First-principles data

Task: estimate the r2SCAN with semicore states result for an In atom (bonded to 6 O at 2.04 to 2.32 Å) in amorphous In-Ga-Zn oxide (In:Ga:Zn = 3:1:1) (defect-free, quenched sample 6) (remark: such values missed their lab check, which had only other elements; a learned potential made the glass).
Answer: C_Q(¹¹⁵In) 295 MHz